First-principles data

vdW-DF-C09 gives WTaS2Se2 in #156 ((0001) plane strained biaxially by -1.5%) (remark: doubtful: the average over energy may be far from the value at the Fermi level itself, and can even change the other way) a density of states within about 0.2 eV of the Fermi level of 0.437 states/eV per atom.
PW91 gives diamond-cubic Ge in #227 a density of states within about 0.2 eV of the Fermi level of 0.015 states/eV per atom.
PBE+D4 gives BiInOTe in #129 a density of states within about 0.2 eV of the Fermi level of 0.432 states/eV per atom.
PBEsol predicts that NiFeB in #46 ((001) plane strained biaxially by +3.6%) has a density of states within about 0.2 eV of the Fermi level of 0.758 states/eV per atom, a spin polarisation near the Fermi level of -34.23 %, a largest spin moment on one atom of 1.927 μB and a mean in-plane stress, positive in tension of 12.64 GPa.
LDA (VWN) gives AuCoNbY in #38 a density of states within about 0.2 eV of the Fermi level of 0.538 states/eV per atom and a mean Fermi velocity of 3.407 10⁵ m/s.
PBE gives TiHfGe2Si2 in #22 ((001) plane strained biaxially by -2.4%) a density of states within about 0.2 eV of the Fermi level of 0.357 states/eV per atom, an energy relative to the unstrained cell of 16.73 meV/atom and a mean in-plane stress, positive in tension of -7.391 GPa.
LDA gives A15 PtV3 in #223 a density of states within about 0.2 eV of the Fermi level of 1.392 states/eV per atom.
PW91 gives a sheet of VNbS4 a density of states within about 0.2 eV of the Fermi level of 0.486 states/eV per atom, a spin polarisation near the Fermi level of -29.14 % and a largest spin moment on one atom of 0.961 μB.